First-principles data

[DD-PBE0 on HSE06 geometries] m-zirconia, silver-on-zirconium substitution (AgZr), charge 0, spin 1/2, about C1 symmetry, nucleus: Zr with 7 O at 2.06 to 2.25 Å, 4.76 Å from the atom with the most spin (remark: a lower, rearranged state exists): e²qQ/h (⁹¹Zr) = -32.4 MHz, N↑ − N↓ in the atom's Voronoi cell = 0.001 electrons
[PBEsol on HSE06 geometries] ordered Hf₀.₅Zr₀.₅O₂ [Pc], aluminum–nitrogen defect pair (AlZr–NO), polar orthorhombic phase, Hf and Zr in alternate (001) planes, charge -1, spin 1/2, on the O site with 1 Hf and 2 Zr at a mean 2.11 Å, about C1 symmetry, nucleus: Zr with 6 O at 2.02 to 2.35 Å and 1 N at 2.25 Å, 2.25 Å from the atom with the most spin: e²qQ/h (⁹¹Zr) = 25.7 MHz, N↑ − N↓ in the atom's Voronoi cell = -0.007 electrons